Compound	Space group	System	Functional	Remark	Result
Ru in place of one Al atom in the top plane of the Al-terminated NiAl(100) surface	-	-	r²SCAN+rVV10 on rescaled rev-vdW-DF2 geometries	the same calculation in rev-vdW-DF2 missed its lab check on pure metals	segregation energy (from the like site 5.7 Å deep, negative if this site is favored) -1.27 eV
cubic GaP	F-43m	O_P at the (110) APB, translated along the interface relative to the ideal geometry, total charge +1	HSE06 on r²SCAN geometries	not checked against measurements; the cell has little or no gap; the reference site may not be converged; the charge may not stay on the guest	segregation energy (on the site nearest the fault plane, negative if bound) 0.773 eV; segregation energy (on the lowest site near the fault, negative if bound) -0.299 eV